| Formula | Space group | Method | Formation energy [eV per atom] |
|---|---|---|---|
| Sr$_2$Be(SO$_4$)(OH)$_2$F$_2$ | C2 | HSE06 | -2.5 |
| GdCuHg2Cd12S16 | I-42m | r2SCANh | -0.8 |